Simulation summary

According to SOGGA, Ti₃Ta₆Mo₂W (Immm) (remark: doubtful: it includes the strain energy of another functional's geometry) has a TiTa₂Mo–TiTa₂W mixing energy (Immm endmembers as reference) of 0.546 meV atom⁻¹.